Relaxed structures from a DFT study of NH2 adsorbed on Mo(110) precovered with 12.5 CO per nm²

They can include metastable forms and reference structures, such as a clean host or a free molecule. Learned potentials proposed many of the starting structures, and made any amorphous part.

A slab (C14H2Mo64NO14), relaxed in rev-vdW-DF2 with the first 32 atoms held:
95
Lattice="10.9074 0 0 -3.6358 10.2836 0 0 0 22.5" pbc="T T F"
Mo 0 0 6
Mo 2.727 0 6
Mo 5.454 0 6
Mo 8.181 0 6
Mo -0.909 2.571 6
Mo 1.818 2.571 6
Mo 4.545 2.571 6
Mo 7.272 2.571 6
Mo -1.818 5.142 6
Mo 0.909 5.142 6
Mo 3.636 5.142 6
Mo 6.363 5.142 6
Mo -2.727 7.713 6
Mo 0 7.713 6
Mo 2.727 7.713 6
Mo 5.454 7.713 6
Mo 0.909 1.285 8.226
Mo 3.636 1.285 8.226
Mo 6.363 1.285 8.226
Mo 9.089 1.285 8.226
Mo 0 3.856 8.226
Mo 2.727 3.856 8.226
Mo 5.454 3.856 8.226
Mo 8.181 3.856 8.226
Mo -0.909 6.427 8.226
Mo 1.818 6.427 8.226
Mo 4.545 6.427 8.226
Mo 7.272 6.427 8.226
Mo -1.818 8.998 8.226
Mo 0.909 8.998 8.226
Mo 3.636 8.998 8.226
Mo 6.363 8.998 8.226
Mo 5.457 0.002 10.441
Mo 8.186 0.005 10.447
Mo -0.907 2.57 10.447
Mo 1.809 2.573 10.438
Mo 7.284 2.572 10.442
Mo -2.717 7.705 10.449
Mo 0.003 7.71 10.45
Mo 2.725 7.718 10.426
Mo 5.461 7.705 10.442
Mo -0.907 10.278 10.441
Mo 7.271 10.274 10.447
Mo 4.55 2.59 10.479
Mo -1.814 5.141 10.453
Mo 0.91 5.139 10.455
Mo 3.615 5.122 10.475
Mo 6.363 5.124 10.459
Mo 4.561 6.483 12.628
Mo 0.911 1.3 12.687
Mo 3.609 1.273 12.658
Mo 6.337 1.281 12.678
Mo 9.077 1.289 12.687
Mo 8.152 3.846 12.684
Mo 0.037 3.858 12.68
Mo 2.763 3.91 12.732
Mo 5.43 3.853 12.679
Mo -0.899 6.41 12.695
Mo 1.82 6.425 12.678
Mo 7.271 6.421 12.687
Mo -1.816 8.982 12.683
Mo 0.904 8.989 12.673
Mo 3.632 8.998 12.681
Mo 6.379 9.019 12.683
C 2.67 1.767 14.393
C 5.46 1.762 14.421
C 8.222 1.877 14.442
N 4.083 4.229 14.368
C 7.299 4.421 14.437
C 3.755 7.11 14.389
C 0.035 1.77 14.46
C -1.673 6.903 14.508
C 6.474 6.989 14.459
C 0.115 9.396 14.502
C -2.621 9.479 14.483
C 2.829 9.563 14.46
C 5.569 9.591 14.459
C -0.589 4.363 14.552
C 1.126 6.643 14.576
H 4.064 5.102 14.897
H 4.161 3.503 15.09
O 2.542 1.972 15.539
O -0.137 1.827 15.609
O 5.274 1.931 15.564
O 8.045 1.969 15.589
O 7.016 4.492 15.566
O 3.664 7.138 15.558
O 6.322 7.102 15.607
O -0.041 9.502 15.648
O -2.77 9.581 15.63
O 2.684 9.669 15.61
O 5.408 9.694 15.605
O -0.786 4.452 15.691
O 0.973 6.707 15.722
O -1.828 7 15.655
